Calculated properties

At the r2SCAN+rVV10 level, BaLaAuSe3 (barium lanthanum gold selenide) (P2_1/m) shows a B/G ratio of 2.03, a longitudinal wave speed cL of 3.37 km s⁻¹, a shear-wave speed cs of 1.84 km s⁻¹, an average sound velocity of 2.05 km s⁻¹, a θD of 198 K and a minimum lattice thermal conductivity of 0.41 W/mK.
According to r2SCAN meta-GGA, V2Fe3Ni3 intermetallic (Pmmm) (remark: metallic, and in good metals electrons carry most of the heat) has a B/G ratio of 2.00, a longitudinal wave speed cL of 6.04 km s⁻¹, a shear-wave speed cs of 3.31 km s⁻¹, an average sound velocity of 3.69 km s⁻¹, a θD of 488 K and a minimum lattice thermal conductivity of 1.4 W/mK.